When C on Si's site at the triple Shockley stacking fault (5,3) on (0001) in SiC (P63mc) (4H polytype, Zhdanov numbers counted towards the Si face, charge 0) is calculated with r2SCAN (VASP), the relaxation volume far from the fault is -9.7 Å^3.
When Al_Hf-H_i in HfO2 (hafnium dioxide) (Pca2_1) (global-minimum configuration found for each charge state) is calculated with HSE (remark: not checked against measurements), the relaxation volume ΔV_rel of the -2 charge state, Fermi energy at the valence band edge is 1.8 Å^3, the charge-state -2 relaxation volume, Fermi level pinned to the conduction band edge is -1.0 Å^3, the linear strain dependence of the formation energy under in-plane biaxial tension on (001), defect charge -2, Fermi level pinned at the valence band edge is 27 meV/% and the dE_f/dε (uniaxial stress ∥ [100], tensile ε > 0, q = -2, EF = E_VBM) is -1 meV/%.